Calculations on the reaction O-H* + Ru(tmm)(CO)3 → O-Ru(CO)3(tmm·H)* (Ru(tmm)(CO)3 = tricarbonyl(trimethylenemethane)ruthenium) at a full inhibitor layer of (3-aminopropyl)triethoxysilane (bound by APTES + H* → SiC7H18NO2* + C2H6O; 1.4 per nm²), less one molecule per cell, on OH-terminated amorphous SiO₂ (4.1 OH nm⁻²) (1.45 nm² cell) with ωB97M-V//r2SCAN+rVV10 (remark: not checked against measurements; from a constrained structure, not a true saddle; one patch of a glass that a learned potential made; the slab has a lower form) yield an ETS − E(separated reactants) of 0.78 eV, an activation energy from the adsorbed state of 1.58 eV and an ETS(inhibited) − ETS(uninhibited), each at its best site of 0.65 eV.